First-principles data

formula & symmetry & case & functional & result \\
\hline
MoWSe$_4$ & C2/m & -4.5% uniaxial strain along [010] & CHGNet 0.3.0+D3(BJ) (machine-learned potential) & energy relative to the unstrained cell 14.07 meV/atom; uniaxial stress, positive in tension -4.359 GPa \\
Al2AsSb & Pmn21 & -4.5% uniaxial strain along [010] & MACE-MPA-0 (machine-learned potential) & energy relative to the unstrained cell 14.30 meV/atom; uniaxial stress, positive in tension -3.872 GPa \\
Cu$_8$NiPt$_3$ & Pmmm & +1.5% uniaxial strain along [100] & MACE-MPA-0 (machine-learned potential) & energy relative to the unstrained cell 0.811 meV/atom; uniaxial stress, positive in tension 1.385 GPa \\
Al$_4$GaP$_5$ & R3m & +2% biaxial strain in the (0001) plane & PET-OMat-S (machine-learned potential) & energy relative to the unstrained cell 9.189 meV/atom; mean in-plane stress, positive in tension 3.433 GPa \\
AlNaAsI & Fmmm & +1% biaxial strain in the (010) plane & MACE-MPA-0+D3(BJ) (machine-learned potential) & energy relative to the unstrained cell 1.162 meV/atom; mean in-plane stress, positive in tension 0.706 GPa \\
InAg & P$\bar{6}$m2 & +2% uniaxial strain along [11-20] & SevenNet-0 (machine-learned potential) & energy relative to the unstrained cell 0.066 meV/atom; uniaxial stress, positive in tension 0.043 GPa \\
TiO2-II & Pbcn & +1.5% biaxial strain in the (010) plane & Buckingham (force field) & energy relative to the unstrained cell 5.225 meV/atom; mean in-plane stress, positive in tension 5.514 GPa \\
WTiBi$_2$O$_8$ & C2 & +2.4% uniaxial strain along [010], other dimensions held & PET-OMat-S+D3(BJ) (machine-learned potential) & energy relative to the unstrained cell 4.073 meV/atom; uniaxial stress, positive in tension 4.048 GPa \\